{"formula": "LiCl·H₂O", "sg": "Cmcm", "xc": "r2SCAN+rVV10", "total magnetic moment per atom [μB/atom]": 0.00}
{"formula": "Na₂Ni₂Rh₂AlSi₃", "sg": "P4mm", "xc": "r2SCAN+rVV10", "total magnetic moment per atom [μB/atom]": 0.00}
{"formula": "ZrInB", "sg": "P-3m1", "xc": "r2SCAN meta-GGA", "total magnetic moment per atom [μB/atom]": 0.00}
{"formula": "BiIn₂O₃F₃", "sg": "Pbcm", "xc": "r2SCAN+rVV10", "total magnetic moment per atom [μB/atom]": 0.00}
{"formula": "Zn₂NiO₄", "sg": "Cmmm", "xc": "r2SCAN meta-GGA", "total magnetic moment per atom [μB/atom]": 0.11}
{"formula": "Lu2O2Te", "sg": "Pnma", "xc": "r2SCAN meta-GGA", "total magnetic moment per atom [μB/atom]": 0.00}
{"formula": "SiTe2", "sg": "P-3m1", "xc": "vdW-DF-cx", "total magnetic moment per atom [μB/atom]": 0.00}
{"formula": "LiSrLa₃ZnSb₂O₁₂", "sg": "Pc", "xc": "r2SCAN meta-GGA", "total magnetic moment per atom [μB/atom]": 0.00}
{"formula": "TbPO4", "sg": "P21/c", "xc": "r2SCAN+rVV10", "remark": "4f moments left out", "total magnetic moment per atom [μB/atom]": 0.00}
{"formula": "LiIn₃As₂Te₂", "sg": "P-4m2", "xc": "r2SCAN+rVV10", "total magnetic moment per atom [μB/atom]": 0.00}
{"formula": "RbCuTe", "sg": "P6₃/mmc", "xc": "r2SCAN+rVV10", "total magnetic moment per atom [μB/atom]": 0.00}
{"formula": "InTeI", "sg": "P2₁/c", "xc": "r2SCAN+rVV10", "total magnetic moment per atom [μB/atom]": 0.00}
{"formula": "ZnGe(BO₃)₂", "sg": "R-3", "xc": "r2SCAN meta-GGA", "total magnetic moment per atom [μB/atom]": 0.00}
{"formula": "Li₂Zn₅RuMo₁₆O₅₆", "sg": "P1", "xc": "r2SCAN meta-GGA", "remark": "the magnetic order is undecided", "total magnetic moment per atom [μB/atom]": 0.05}
{"formula": "CuGa₂O₂(PO₄)", "sg": "C2/c", "xc": "HSE06 hybrid DFT", "total magnetic moment per atom [μB/atom]": 0.00}
{"formula": "YBiFeCrO6", "sg": "Pc", "xc": "HSE06 hybrid DFT", "total magnetic moment per atom [μB/atom]": 0.20}
{"formula": "Mg₂Ti₅N₈", "sg": "C2/m", "xc": "r2SCAN meta-GGA", "total magnetic moment per atom [μB/atom]": 0.00}
{"formula": "KY₂Zr₃N₆", "sg": "P-3m1", "xc": "r2SCAN+rVV10", "total magnetic moment per atom [μB/atom]": 0.00}
{"formula": "Bi₂MgO₆ (magnesium bismuthate)", "sg": "P-31m", "xc": "r2SCAN+rVV10", "total magnetic moment per atom [μB/atom]": 0.00}
{"formula": "LiInHfZrS₆", "sg": "C2/c", "xc": "r2SCAN+rVV10", "total magnetic moment per atom [μB/atom]": 0.00}
{"formula": "NaSn2Sb2", "sg": "R3m", "xc": "r2SCAN+rVV10", "total magnetic moment per atom [μB/atom]": 0.00}
{"formula": "Hf₂ZrOs₄Ir₂Al₂Si", "sg": "P-3m1", "xc": "r2SCAN meta-GGA", "total magnetic moment per atom [μB/atom]": 0.00}
{"formula": "La₇Cu₁₆InO₃₂", "sg": "P2", "xc": "HSE06 hybrid DFT", "total magnetic moment per atom [μB/atom]": 0.00}
{"formula": "orthorhombic perovskite scandium chromite", "xc": "r2SCAN meta-GGA", "total magnetic moment per atom [μB/atom]": 0.00}